Simulation summary

Within SevenNet-l3i5+D3(BJ) (machine-learned potential), neutral lithium at an interstitial site in monoclinic zirconia (P21/c, No. 14) (Zr-rich case, periodic cell with 24 atoms) is found to have a defect formation energy of 0.25 eV.
A neutral cobalt-on-iron antisite in LiMgPdSn-type AlCoFeV (32-atom supercell, referenced to the pure elements) was studied in MACE-MPA-0 (machine-learned potential), where its defect formation energy equals -0.13 eV.
Within PET-OMat-S (machine-learned potential), a neutral vacancy on the chromium sublattice (site 1 of 4) in ordered Cr2S1.5Se1.5 (R3, No. 146) (30-atom supercell, referenced to the pure elements) is found to have a defect formation energy of 2.17 eV.
Within MACE-MPA-0 (machine-learned potential), a neutral vacancy on the magnesium sublattice (site 1 of 4) in ordered MgSe0.75Te0.25 (Cm, No. 8) (32-atom supercell, referenced to the pure elements) is found to have a defect formation energy of 3.08 eV.
A neutral vacancy on the oxygen sublattice (next to 2 Nb) in Ba2NbO6Ti (P4/mmm, No. 123) (30-atom supercell, referenced to the pure elements) was studied in optB88-vdW (remark: doubtful: it includes the strain energy of another functional's geometry), where its defect formation energy equals 7.16 eV.
A neutral antimony-on-bismuth antisite in BiGeSbTe4 (R3m, No. 160) (28-atom supercell, referenced to the pure elements) was studied in LDA (remark: doubtful: it includes the strain energy of another functional's geometry), where its defect formation energy equals 0.27 eV.
A neutral antimony-on-cobalt antisite in half-Heusler CoSbZr (F-43m, No. 216) (24-atom supercell, referenced to the pure elements) was studied in PBEsol, where its defect formation energy equals 7.34 eV.
Within optB86b-vdW, a neutral Si vacancy (next to 3 C) in CSi3 (R3m) (28-atom cell, Si-rich) (remark: doubtful: it includes the strain energy of another functional's geometry) is found to have a defect formation energy of -1.76 eV.
A neutral vacancy on the tin sublattice in ordered Sn0.25Si0.75C (P3m1, No. 156) (-1.5% biaxial strain in the (0001) plane of the ordered structure, 32-atom supercell, referenced to the pure elements) was studied in PBE+D3 (remark: doubtful: it includes the strain energy of another functional's geometry), where its defect formation energy equals 2.81 eV.
Within LDA, a neutral vacancy on the sulfur sublattice (site 2 of 3) in MoSTe (Cm, No. 8) (27-atom supercell, referenced to the pure elements) (remark: doubtful: it includes the strain energy of another functional's geometry) is found to have a defect formation energy of 3.46 eV.
Within MACE-MPA-0 (machine-learned potential), a neutral oxygen self-interstitial in ordered Ge0.25Si0.75O2 (C2, No. 5) (24-atom supercell, referenced to the pure elements) is found to have a defect formation energy of 1.73 eV.
A neutral ruthenium-on-niobium antisite in Al2NbRu3 (Cmmm, No. 65) (24-atom supercell, referenced to the pure elements) was studied in PBEsol, where its defect formation energy equals 2.28 eV.
A neutral vacancy on the selenium sublattice in zinc-blende cadmium selenide (F-43m, No. 216) (Se-rich case, periodic cell with 32 atoms) was studied in MACE-MPA-0 (machine-learned potential), where its defect formation energy equals 2.81 eV.
Within RPBE, a neutral vacancy on the silicon sublattice (site 3 of 5) in CSi5 (C2/m, No. 12) (C-rich case, periodic cell with 24 atoms) is found to have a defect formation energy of 2.77 eV.
A neutral silicon-on-tantalum antisite in C2SiTa (P63mc, No. 186) (32-atom supercell, referenced to the pure elements) was studied in PET-OMat-S (machine-learned potential), where its defect formation energy equals -0.04 eV.
A neutral vacancy on the ruthenium sublattice in ruthenium(III) bromide (P63/mcm, No. 193) (Ru-rich case, periodic cell with 24 atoms) was studied in PET-MAD-S 1.6 (machine-learned potential) (remark: doubtful: it includes the strain energy of another functional's geometry), where its defect formation energy equals 2.09 eV.
A neutral indium-on-scandium antisite in Al2InN4Sc (R3m, No. 160) (32-atom supercell, referenced to the pure elements) was studied in PBE, where its defect formation energy equals 4.73 eV.
A neutral vacancy on the tin sublattice (site 2 of 6) in AuCuSn2 (P3m1, No. 156) (36-atom supercell, referenced to the pure elements) was studied in PBEsol, where its defect formation energy equals 1.41 eV.
A neutral vacancy on the chlorine sublattice in antiperovskite lithium oxychloride (40-atom supercell, referenced to the pure elements) was studied in r²SCAN, where its defect formation energy equals 4.83 eV.
Within revTPSS, a neutral vacancy on the silicon sublattice (site 5 of 9) in ordered Sn0.1Si0.9 (Cm, No. 8) (Si-rich case, periodic cell with 30 atoms) (remark: doubtful: it includes the strain energy of another functional's geometry) is found to have a defect formation energy of 3.15 eV.
A neutral vacancy on the oxygen sublattice in magnesium metasilicate ilmenite (40-atom supercell, referenced to the pure elements) was studied in SevenNet-0 (machine-learned potential), where its defect formation energy equals 7.38 eV.
A neutral vacancy on the sulfur sublattice in a sheet of hafnium disulfide (Hf-rich case, periodic cell with 36 atoms) was studied in PBEsol, where its defect formation energy equals -0.22 eV.
A neutral vacancy on the phosphorus sublattice in indium phosphide (I-4m2, No. 119) (+2% biaxial (001) strain, 32-atom supercell, In-rich conditions) was studied in PET-OMAD-S (machine-learned potential), where its defect formation energy equals 1.98 eV.
Within PBEsol, a neutral potassium self-interstitial in antifluorite potassium sulfide (K-rich case, periodic cell with 24 atoms) is found to have a defect formation energy of 1.18 eV.